First-principles data

K2SeS4 (space group P41212) was studied in r2SCAN, where its calculated E_gap equals 1.59 eV.